LAK ΔSCF on r2SCAN geometries run on amorphous InGaZnO₄ with a low mass density of 5.24 g cm⁻³, In atom (with a share of the trapped electrons; neighbours O at 2.09, 2.17, 2.23 and 2.46 Å; nearest metal In at 2.96 Å; 2.99 Å from the defect) at interstitial H (charge -1; as a hydroxyl; nearest metals Ga at 2.5 Å, In at 2.6 Å, Zn at 2.8 Å, In at 3.0 Å and In at 3.1 Å) (remark: not checked against measurements; a learned potential made the glass; metals trap two of the electrons, and in HSE06 such forms are almost never as stable as charge +1; without the cell's charged background, about 0.2 eV higher per unit of positive charge) finished: In 3d XPS binding energy shift vs. the mean over In atoms in the defect-free film = -0.13 eV